1. clean Ru(0001) surface, surface Ru atom (bonded to H and 9 Ru; level with the adsorbate-free surface's top heavy atom; one of 4 alike) beside reacted SiH2Cl2 (split into Cl2Si (on Ru) and 2 × H (on Ru)), surface coverage 0.99 nm⁻²: r2SCAN on r2SCAN+rVV10 geometries (remark: other products may be lower) Bader effective charge of ruthenium in the ground state 0.02 e, atoms-in-molecules (AIM) charge on Ru with the core vacancy present and its charge counted -0.26 e
2. bare, unpassivated (110) RuAl, surface Ru atom (bonded to 6 Al and 4 Ru, and to Cl and Mo of the adsorbate; 0.3 Å above the adsorbate-free surface's top heavy atom) beside reacted MoO2Cl2 (split into Cl2MoO (on Al and Ru) and O (on Al and Ru)), surface coverage 1.00 nm⁻²: r2SCAN on r2SCAN+rVV10 geometries (remark: other products may be lower) Bader effective charge of ruthenium in the ground state -1.32 e, atoms-in-molecules (AIM) charge on Ru with the core vacancy present and its charge counted -1.24 e